Crystal	Space group	Method	Resistivity ρ at 300 K [μΩ cm]
Hf2CB	I4_1/amd	r²SCAN	8.9
InAlSc	F-43m	GGA-PBEsol	28.3